DFT results

wurtzite InN, H on the N site (H(N)), charge +2 / HSE (remark: rough, as an atom is too loosely held to be harmonic) / longitudinal force constant Φ_L(H–In) for the 3 In atoms nearest to H: -0.9 eV/Å² / k_stretch(H–In) for the 4th nearest In: -0.8 eV/Å²